Computed values

A surface O atom (bonded to 2 Al, and to Zr of the adsorbate; level with the adsorbate-free surface's top heavy atom; one of 2 alike) beside the adsorbed product of the step O-H* + O-Zr(NMe2)3* → (O)2Zr(NMe2)2* + HNMe2 (earlier: Zr(NMe2)4 binds at O-H and loses NMe2 as HNMe2) on (0001)-oriented α-Al2O3 with its surface hydroxylated to 15.3 bridging OH per nm² (θ = 0.73 nm⁻²) was studied in r²SCAN+rVV10 (remark: the product may have lower forms), where its shortest bond length O-Al equals 1.79 Å, its longest bond length O-Al equals 1.94 Å and its bond length O-Zr (to the adsorbate) equals 1.94 Å.